low-density amorphous InGaZnO<sub>4</sub> (5.24 g/cm³), Zn atom (bonded to 5 O; 2.59 Å from the defect) at interstitial H (charge -1; as a hydroxyl; nearest metals Zn at 2.3 Å, Zn at 2.6 Å, In at 2.9 Å, In at 3.0 Å and In at 3.3 Å)
functional: DFT (r2SCAN)
remark: such values missed their lab check; a learned potential made the glass; metals trap two of the electrons, and in HSE06 such forms are almost never as stable as charge +1
quadrupole coupling C_Q of ⁶⁷Zn: -14.5 MHz
field-gradient asymmetry η: 0.79